Simulation summary

When ordered In0.5Ga0.5BN2 in Amm2 (+1.2% [010] uniaxial strain) is calculated with HSE06, the computed minimum direct energy gap is 3.165 eV.
We ran HSE06 on ordered In0.5Al0.25Ga0.25P0.5Sb0.5 in Cm ((010) in-plane biaxial strain of -2.4%) and found that its computed minimum direct energy gap is 1.346 eV, its energy relative to the unstrained structure is 12.87 meV per atom and its mean in-plane stress σ_∥ (positive = tensile) is -3.216 GPa.
We ran PBEsol+SOC on Ce2N2Se in P-3m1 ((0001) in-plane biaxial strain of -3%) and found that its computed minimum direct energy gap is 0.986 eV.
We ran DD-RSH-CAM on In3AlS6 in Cm (at 4 GPa) and found that its computed minimum direct energy gap is 2.088 eV.
When alpha-LiFeO2-type LiInO2 is calculated with SCAN+rVV10, the computed minimum direct energy gap is 3.213 eV.
We ran B1WC on MgCO3 in P321 (uniaxial strain ∥ [0001]: +2%, transverse dimensions constant) and found that its computed minimum direct energy gap is 6.896 eV.
When CuAu-ordered CuGaS2 in P-4m2 is calculated with M11, the computed minimum direct energy gap is 6.688 eV. Measurements on CuGaS2 (chalcopyrite, I-42d) find a band gap of 2.54 eV (single crystal, 10 K, A-exciton series limit, E parallel c, exciton reflectivity spectra).
We ran SCAN on SrBi2O6 in P-31m (3 GPa) and found that its computed minimum direct energy gap is 2.105 eV.
When LiNbO3-type MgTiO3 (uniaxial strain ∥ [0001]: -1.5%, transverse dimensions constant) is calculated with PBEsol, the computed minimum direct energy gap is 3.609 eV. Experiment gives unstrained MgTiO3 (geikielite, R-3) a band gap of 3.7 eV.
We ran r2SCAN+D3(BJ) on ScZnGaO4 in Imma and found that its computed minimum direct energy gap is 3.464 eV.
We ran HSE06 on Ba2TeCl2 in P-3m1 and found that its computed minimum direct energy gap is 4.031 eV.
We ran HSE06 on YScAl2N4 in R3m ((10-10) in-plane biaxial strain of -2.4%) and found that its computed minimum direct energy gap is 2.225 eV.
We ran TPSS on Cs2ZnH4 in I4/mmm and found that its computed minimum direct energy gap is 2.240 eV.
We ran HISS on Ba2AgAsO6 in I4/m and found that its computed minimum direct energy gap is 2.360 eV and its m_h* (harmonic average over directions) is 1.579 mₑ.
When Sn5S2Te3 in Cm is calculated with HSE06, the computed minimum direct energy gap is 0.359 eV and the m_h* (harmonic average over directions) is 0.087 mₑ.
We ran WC on Na2HfTeO6 in R-3 and found that its computed minimum direct energy gap is 3.188 eV.
When BeMg2Zn2Te5 in R3m is calculated with r2SCAN+SOC, the computed minimum direct energy gap is 1.902 eV.
We ran TASK on LiMgAuSe2 in Pccm and found that its computed minimum direct energy gap is 3.749 eV.
We ran GLLB-SC on HgZn3S2Se2 in Pm (+2% uniaxial strain along [100]) and found that its computed minimum direct energy gap is 1.559 eV.
When monoclinic Ga2O3 (-1% [010] uniaxial strain) is calculated with WC, the computed minimum direct energy gap is 2.067 eV. As measured, unstrained Ga2O3 (β, C2/m) has a smallest direct gap of 4.9 eV (ARPES).
We ran HLE17 on SrZn2O3 in Immm and found that its computed minimum direct energy gap is 3.016 eV.
We ran r²SCAN on AgAl2AsTe2 in I-4m2 and found that its computed minimum direct energy gap is 1.248 eV.
When ordered AgAlS0.5Te0.5Se in C2 ((001) in-plane biaxial strain of +0.5%) is calculated with B1WC, the computed minimum direct energy gap is 2.195 eV.
When Mg2V2O7 in P-1 (+1.6% uniaxial strain along [100], other dimensions held) is calculated with r²SCAN, the computed minimum direct energy gap is 3.133 eV.
We ran M05 on Ca2Si in Fm-3m (+1.5% [001] uniaxial strain) and found that its computed minimum direct energy gap is 1.707 eV. Experiment gives unstrained Ca2Si (Pnma) a band gap of 0.9 eV (298 K, from conductivity slope or optical absorption edge, not stated which).
When stannite-type Cu2CdSnTe4 (uniaxial strain ∥ [100]: +2.25%, transverse dimensions constant) is calculated with r2SCAN+rVV10 (remark: doubtful: the gap is so narrow that the bands may be crossed or inverted), the computed minimum direct energy gap is 0.102 eV.
We ran PBE0 on ordered CdS0.5Se0.25Te0.25 in I-42m and found that its computed minimum direct energy gap is 2.163 eV.
When Li3Lu2ScSe6 in P-31m is calculated with HSE06, the computed minimum direct energy gap is 3.168 eV.
When rhombohedral KNbO3 in R3m (+1.5% shear strain between [11-20] and [1-100]) is calculated with HSE06, the computed minimum direct energy gap is 4.812 eV, the energy relative to the unstrained structure is 0.684 meV per atom and the shear stress is 1.126 GPa.
When ordered Mg0.2Zn0.8Se0.2Te0.8 in Imm2 (-2.4% [001] uniaxial strain) is calculated with M06-SX, the computed minimum direct energy gap is 2.381 eV.
We ran HSE06 on Ga3AlB3N7 in R3m (4 GPa) and found that its computed minimum direct energy gap is 4.779 eV.
We ran HSEsol on ordered Ga0.6Al0.4P0.6Sb0.4 in R3m (same cell size and shape as Ga3Al2P3As2) and found that its computed minimum direct energy gap is 0.653 eV.